[r²SCAN] YbCuAl2 [R-3m, no. 166]: absorption cross section per particle volume (C_abs/V) for a small sphere immersed in water, 400 to 700 nm = 18 μm²/μm³, absorption cross section per particle volume (C_abs/V) for a small sphere immersed in water, 700 to 1350 nm = 4.3 μm²/μm³